crystal, space group, case, method, remark, shortest interatomic distance d_min [Å]
Al2CoRu, P2_1, -, LDA, -, 2.345
GeSiO4, P2/c, -, PBE, -, 1.787
InLuO3, C2/m, -, PBE, -, 2.082
Ga3AlAs2P2, Cm, -, r2SCAN, -, 2.363
AlGaS3, C2/m, -, PBEsol, -, 2.229
CuCo, P2/m, -, PBEsol, -, 2.416
Ni2PAs, C2/m, -, PBEsol, -, 2.242
Y2ScGaN4, Cm, -, PBEsol, -, 2.061
AlGaY2N4, Cm, -, PBEsol, -, 1.858
NbHf5C6, C2/m, -, PBE, -, 2.280
MoHfO5, Cm, -, r2SCAN, -, 1.715
tetragonal scheelite VBiO4, I4_1/a, "(001) slab, 5.8-Å-thick slab", r2SCAN, doubtful, 1.657